First-principles data

## S solutes at the symmetric Σ11 (113)[1-10] tilt boundary in fcc Cu, number of solute atoms per unit GB area = 1.18 nm⁻²
DFT (r2SCAN) results
remark: this method missed its lab check
segregation energy from its most stable site in bulk Cu (negative if bound) (most stable site): -0.38 eV